Simulation summary

Calculations on H2PbSr3 (Cmcm) with SevenNet-l3i5 (machine-learned potential) (remark: doubtful: it relaxed to a cell whose proportions differ from the given one's by over 8%) yield an atomic volume of 26.6 A^3/atom.

Calculations on S2Se2SnTi (C2/m) (-0.8% (100) biaxial strain) with rVV10 yield an atomic volume of 23.2 A^3/atom.